Compound  Symmetry  Functional  Remark  Hole effective mass mh* harmonically averaged over directions [m_0]
AgMgInSe3  Cm  r2SCAN  doubtful  0.869